1. Fe2Rh2Pt5 (space group Fmmm): r2SCAN+SOC orbital moments (spins along c, Fe) 0.065 μB, orbital moments (spins along c, Rh) 0.034 μB, orbital moments (spins along b, Fe) 0.071 μB, orbital moments (spins along b, Rh) 0.026 μB
2. Tl2TcCl6 (space group Fm-3m): r2SCAN+SOC orbital moments (spins along c, Tc) -0.019 μB, orbital moments (spins along a, Tc) -0.018 μB
3. Ti2Co3 (space group I4/mmm): r2SCAN+SOC orbital moments (spins along c, Ti) -0.013 μB, orbital moments (spins along [110], Ti) -0.017 μB
4. Ca2Mn2As2N (space group I4/mmm): r2SCAN+SOC orbital moments (spins along c, Mn) 0.002 μB, orbital moments (spins along a, Mn) 0.010 μB